First-principles data

We ran a collision-limit estimate on r2SCAN-D4//PBE0-D3(BJ) with Lindemann falloff on the gas-phase reaction CHCOH → CHCO + H (remark: not checked against measurements) and found that its log10(k_max / s⁻¹) at 300 °C in 100 Pa N2, with k_max an upper bound on the rate constant is -10.6.
We ran LC-ωPBE-D3(BJ)/SMD//B3LYP-D4 on silicon–bromine bond cleavage by HF in aqueous media on a halogen-etched silicon surface modeled as a Si(SiH3)3–Br cluster (1 M etchant, 2 more waters treated explicitly, associative channel) (remark: this method missed its lab check) and found that its activation free energy at 25 °C (largest rise from the reactants or any earlier minimum) is 54.4 kJ/mol and its log10 of the Eyring rate constant per bond (s⁻¹) at 25 °C and 1 M etchant is 3.3.